Calculated properties

* L10 CoPd: PET-OMat-S (machine-learned potential) formation energy from the elements 0.07 eV atom⁻¹
* zinc-blende CdSe, +2.25% shear, axes [001] and [110]: GW (G₀W₀@PBE) calculated energy band gap 1.16 eV; vs lab value: unstrained CdSe (zincblende, F-43m): band gap = 1.7 eV (300 K)
* LuAl3O6 (No. 146), uniaxial strain ∥ [1-100]: +0.8%: PET-MAD-S 1.6+D3(BJ) (machine-learned potential) atomic volume 9.5 A^3/atom
* Ni6Al7In2 (R3), +2.4% uniaxial strain along [1-100]: r²SCAN N(E) within ~0.4 eV of E_F 0.284 states/eV per atom